Computed values

Q: What does HSE06@PBE give for a (100) thin film of Ga2PAs (about 8 Å thick ({11-20} on the underlying hexagonal axes), with N for the outermost As)?
A: The calculated energy band gap is 2.07 eV.

Task: estimate the MACE-MPA-0 (machine-learned potential) result for Zr2Pt2SiGe3 in #25 (remark: doubtful: the cell and its end members may not have kept one structure).
Answer: energy of mixing ΔE_mix (reference states: ZrPtSi2 and ZrPtGe2, both in space group Pmma) 5.337 meV atom⁻¹

Q: What does HSE06+D3(BJ) give for rock-salt lithium chloride(110) surface (3.6 Å film)?
A: The VBM depth below vacuum is 7.97 eV.

Task: estimate the PBE+D3(BJ) result for HfZr3Se8 in #164.
Answer: compression modulus 36 GPa

Task: estimate the DFT (PBEsol) result for GeSiO4 in #47.
Answer: G_VRH 165.2 GPa and Hill-averaged Young's modulus 409.2 GPa

Task: estimate the DFT (PBEsol) result for B3Sb2As(100) surface in #44 (3.6 Å film).
Answer: VBM depth below vacuum 5.03 eV

Q: What does DFT (PBEsol) give for the neutral point defect V_N (site 1 of 3) in HfZr3CN3 in #160 (32-atom cell)?
A: The average nearest-neighbor outward relaxation at the defect site is 0.052 Å and the largest displacement of a host atom is 0.056 Å.

Task: estimate the PBE+D3(BJ) result for a 2D sheet of Ga2TeSe in #160 (1 layer).
Answer: harmonic mean of the directional hole effective masses 0.189 m0

Q: What does MEAM (force field) give for the (100) surface of PtNi2 in I4/mmm (4.0 Å film) (remark: doubtful: the cell's symmetry or starting geometry may have kept it from a lower structure)?
A: The γ_surf is 1.77 J m-2.

Task: estimate the MACE-MPA-0+D3(BJ) (machine-learned potential) result for chalcopyrite lithium indium telluride(110) surface (11.5 Å film).
Answer: γ_surf 0.44 J m-2

Task: estimate the DFT (PBE) result for the point defect B_Be in Be4TeO7 in #216 (1 in 16).
Answer: length of lattice vector a 7.675 Å, mean dopant–neighbour distance over the 4 closest atoms 1.509 Å and change in cell volume per atom 0.627 %

Q: What does DFT (PBE) give for the (11-20) surface of Al3PAs2 in P3m1 (7.9 Å film)?
A: The electron affinity is 4.25 eV.